* MnAgAu2 (space group Fm-3m): r2SCAN formation enthalpy -0.17 eV per atom
* Ac5O4(TeO3)2I3 (space group C2/m, No. 12): r2SCAN formation enthalpy -2.74 eV per atom
* ScHfAl2 (space group Cmmm, No. 65): r2SCAN formation enthalpy -0.41 eV per atom
* Y2ScSb2 (space group P4/mbm): r²SCAN+rVV10 formation enthalpy -1.10 eV per atom
* LaOsSi (space group P4/nmm, No. 129): r2SCAN formation enthalpy -0.71 eV per atom
* YScBrCl2 (space group C2/m): r²SCAN+rVV10 formation enthalpy -1.99 eV per atom
* NiRhO4 (space group I4_1md, No. 109): r²SCAN+U formation enthalpy -0.86 eV per atom
* Ba2CuUO6 (space group I4/mmm, No. 139): r²SCAN+U formation enthalpy -2.92 eV per atom
* Na3AuCl6 (space group P2_1/c, No. 14): r²SCAN+rVV10 formation enthalpy -1.46 eV per atom
* Sr5N2S2 (space group C2/m, No. 12): r²SCAN+rVV10 formation enthalpy -1.45 eV per atom
* K2EuIO6 (space group Fm-3m, No. 225): r2SCAN formation enthalpy -1.70 eV per atom
* Ag7Te3S (space group Cm, No. 8): r2SCAN formation enthalpy -0.06 eV per atom